* Sr2BiCl [R-3m]: r2SCAN+rVV10 frequency of ²⁰⁹Bi's highest NQR line 39.0 MHz